First-principles data

Crystal & Space group & System & Functional & Result \\
\hline
Zn₂ZrO₄ & Imma & - & r²SCAN & softest optical mode frequency at q = 0 (negative if unstable) 44.87 cm-1 \\
Sn5Ge4Si & Imm2 & at 2 GPa & PET-OMat-S (machine-learned potential) & volume 28.3 A^3/atom \\
Rb₂ZnF₄ & I4/mmm & lattice fixed to that of Rb₂CdF₄ & HSE06 & theoretical band gap 6.28 eV \\
Ba3SrN4Cl2 & P1 & - & PET-OMat-S (machine-learned potential) & bulk modulus K 35 GPa \\
CsNbS2 & P-6m2 & - & PET-MAD-S 1.6 (machine-learned potential) & bulk modulus K 76 GPa \\
Sr2OsGa & R3m & - & vdW-DF-cx & volume 31.3 A^3/atom \\
Pt₃Se₄Te₂ & P3m1 & under an applied pressure of 1 GPa & MN15-L & theoretical band gap 0.00 eV \\
Pd4Au4Ge & I4/mmm & - & r²SCAN+rVV10 & volume 16.0 A^3/atom \\
Pd₃CuZn₂ & P4/mmm & - & r²SCAN & lattice parameter a 3.037 Å; lattice constant c 8.874 Å; mass density 10.42 g/cm³; average distance from each atom to its closest neighbor 2.598 Å; average distance from Cu to its 14 nearest neighbors 2.770 Å \\
TeCl₃ & Cm & under an applied pressure of 4 GPa & rVV10 & volume 25.1 A^3/atom \\
ScVB₄ & P6/mmm & - & PBEsol & heat of formation -0.90 eV per atom \\
WVMo₂S₈ & P6̄m2 & lattice fixed to that of WHfMo₂S₈ & r²SCAN+D3(BJ) & average DOS within approximately ±0.4 eV of the Fermi level 0.124 states/eV per atom; spin polarization P close to the Fermi level -23.56 %; largest local spin magnetic moment μ_spin 1.034 μ_B \\